Calculated properties

[HSEsol] hexagonal Ba3GeO in No. 176: formation energy = -1.41 eV per atom
[DFT-r2SCAN] tetragonal Hf2TiGeO8 in No. 121: net magnetic moment = 0.00 μB per atom
[Boltzmann equation in PET-MAD, on a structure that the potential relaxed and DFT didn't] orthorhombic BaCu6O4 in No. 50, temperature: 300: mean lattice thermal conductivity at 300 K by the Boltzmann equation in a learned potential = 1.12 W/(m K), lattice thermal conductivity in its best direction at 300 K by the Boltzmann equation in a learned potential = 1.44 W/(m K), lattice thermal conductivity in its worst direction at 300 K by the Boltzmann equation in a learned potential = 0.69 W/(m K), ratio of the best direction's lattice thermal conductivity to the worst's at 300 K by the Boltzmann equation in a learned potential = 2.08, mean lattice thermal conductivity with one isotope of each element at 300 K by the Boltzmann equation in a learned potential = 1.12 W/(m K), mean width of the phonons, as a share of their frequency, at 300 K by the Boltzmann equation in a learned potential = 3.83 %
[HSE06+D3] orthorhombic NOF3 in No. 62: net magnetic moment = 0.00 μB per atom
[r2SCAN+rVV10] Y5C18P4 in P-3m1: volume = 13.5 Å³ per atom
[r2SCAN+rVV10] hexagonal HgNbHSe2 in No. 187: net magnetic moment = 0.00 μB per atom
[r2SCAN with the gap of HSE06, with independent particles] monoclinic Ge2As2S7 in No. 7: film's extinction coefficient k at 193 nm = 1.24, film's refractive index n at 193 nm = 2.19
[HSE06, on the structure from r2SCAN] monoclinic Li2C2O4 in No. 14: electronic permittivity in HSE06 = 2.53
[DD-r2SCANH with spin-orbit coupling] orthorhombic In2Al3Sb5 in No. 20: calculated band gap = 1.42 eV
[r2SCAN+rVV10] monoclinic Ta3SeS8 (201) in No. 11: surface energy = 0.31 J/m²
[Boltzmann equation in r2SCAN+U] orthorhombic Mg3MnO4 in No. 65, temperature: 300: mean width of the phonons, as a share of their frequency, at 300 K by the Boltzmann equation in r2SCAN+U = 1.37 %, share of the lattice thermal conductivity that is tunnelling between modes at 300 K by the Boltzmann equation in r2SCAN+U = 2.92 %
[DFT-r2SCAN] orthorhombic Sr4TiTa3O12 in No. 65: bulk modulus = 193 GPa
[DFT-r2SCAN] rhombohedral Mg2SeS (10-14) in No. 166: ionization potential = 5.32 eV
[r2SCAN+rVV10] rhombohedral ScAl3(BO3)4 in No. 155: bulk modulus = 214 GPa
[DFT-r2SCAN] tetragonal AcMgAl3 in No. 119: volume = 23.6 Å³ per atom
[r2SCAN+rVV10] Cd4Te3S in Pmm2: bulk modulus = 46 GPa
[Boltzmann equation in PET-OMat, on a structure that the potential relaxed and DFT didn't] tetragonal Ni4VO5 in No. 87, temperature: 300 (remark: without scattering by spins): lattice thermal conductivity along b at 300 K by the Boltzmann equation in a learned potential = 11.16 W/(m K), lattice thermal conductivity along c at 300 K by the Boltzmann equation in a learned potential = 10.90 W/(m K)
[r2SCAN+rVV10] rhombohedral Cs4RbInPb8 in No. 166: formation energy = -0.32 eV per atom
[DFT-r2SCAN] rhombohedral Sc5Ti3N8 in No. 166: shear modulus = 187 GPa, Young's modulus = 447 GPa
[DFT-r2SCAN] tetragonal Ba2HgO4 (001) in No. 139: surface energy = 0.56 J/m²
[r2SCAN+rVV10] monoclinic LiSi3As3 in No. 12: volume = 23.5 Å³ per atom
[DFT-r2SCAN] cubic LaPd3Se4 (211) in No. 223: work function = 4.88 eV
[r2SCAN+U] MnO2 in Pbcn: bulk modulus = 229 GPa [experiment: MnO2 (pyrolusite, P42/mnm): bulk modulus = 260 GPa (isothermal)]
[r2SCANh] rhombohedral Ga3AsS3 in No. 160: calculated least direct gap = 2.07 eV, density = 4.20 g/cm³, energy above competing phases = 39 meV/atom